r2SCAN run on rhombohedral Al2Au4ScY in R-3m finished: plasma frequency ω_p = 5.69 eV, root-mean-square Fermi velocity = 7.98 ×10⁵ m/s, figure of merit ρ_0λ = 12.5 ×10⁻¹⁶ Ω m², ω_p,min = 5.13 eV, largest principal value of ω_p = 5.95 eV, electrical resistivity times electron mean free path (ρ·λ) for transport along the best axis = 11.6 ×10⁻¹⁶ Ω m²
r2SCAN run on monoclinic InRuLa in C2/m finished: plasma frequency ω_p = 2.84 eV, root-mean-square Fermi velocity = 3.43 ×10⁵ m/s, figure of merit ρ_0λ = 23.7 ×10⁻¹⁶ Ω m², ω_p,min = 1.83 eV, largest principal value of ω_p = 3.24 eV, electrical resistivity times electron mean free path (ρ·λ) for transport along the best axis = 18.4 ×10⁻¹⁶ Ω m²